When MnThSi2 in Cmcm, orthorhombic is calculated with r2SCAN, the bulk modulus is 102 GPa.